{"formula": "double perovskite Ba₂InO₆Sb", "xc": "r2SCAN", "pressure derivative of the highest zone-centre vibrational frequency [cm⁻¹ per GPa]": 8.10, "mode Grüneisen parameter γi for the highest zone-centre optical mode": 1.61, "pressure coefficient of the highest-frequency Raman mode [cm⁻¹ per GPa]": 8.10, "lowest mode Grüneisen parameter among Γ-point phonons above 50 cm⁻¹": 0.81, "bulk modulus B under hydrostatic conditions [GPa]": 149, "highest Γ-point phonon frequency without LO–TO splitting [cm⁻¹]": 750}
{"formula": "monoclinic N₅Y₆", "sg": "C2/m", "xc": "r2SCAN", "pressure derivative of the highest zone-centre vibrational frequency [cm⁻¹ per GPa]": 4.23, "mode Grüneisen parameter γi for the highest zone-centre optical mode": 1.14, "pressure coefficient of the highest-frequency Raman mode [cm⁻¹ per GPa]": 4.19, "lowest mode Grüneisen parameter among Γ-point phonons above 50 cm⁻¹": 1.06, "bulk modulus B under hydrostatic conditions [GPa]": 138, "highest Γ-point phonon frequency without LO–TO splitting [cm⁻¹]": 511}
{"formula": "orthorhombic Ge₃Y", "sg": "Cmcm", "xc": "r2SCAN", "pressure derivative of the highest zone-centre vibrational frequency [cm⁻¹ per GPa]": 3.51, "mode Grüneisen parameter γi for the highest zone-centre optical mode": 1.10, "pressure coefficient of the highest-frequency Raman mode [cm⁻¹ per GPa]": 3.51, "lowest mode Grüneisen parameter among Γ-point phonons above 50 cm⁻¹": 0.86, "bulk modulus B under hydrostatic conditions [GPa]": 80}
{"formula": "cubic MgMo₂O₄", "sg": "Fd3̄m", "xc": "r²SCAN+U", "pressure derivative of the highest zone-centre vibrational frequency [cm⁻¹ per GPa]": 6.08, "mode Grüneisen parameter γi for the highest zone-centre optical mode": 1.55, "pressure coefficient of the highest-frequency Raman mode [cm⁻¹ per GPa]": 6.08, "lowest mode Grüneisen parameter among Γ-point phonons above 50 cm⁻¹": -0.84, "bulk modulus B under hydrostatic conditions [GPa]": 158, "highest Γ-point phonon frequency without LO–TO splitting [cm⁻¹]": 616}